Computed values

* tetragonal S2Si: DFT-PBE theoretical maximum gap around the Fermi energy 3.290 eV, theoretical HOMO-LUMO gap 3.290 eV
* GeSi10Sn (No. 8), neutral interstitial germanium (Ge_i), 36-atom cell: DFT-PBE theoretical maximum gap around the Fermi energy 0.205 eV, theoretical HOMO-LUMO gap 0.000 eV